Computed values

We ran DFT-r2SCAN on AcNaCs₂H₆ [Fm3̄m, no. 225] and found that its modulus of rigidity (G) is 10 GPa and its Young's modulus is 25 GPa.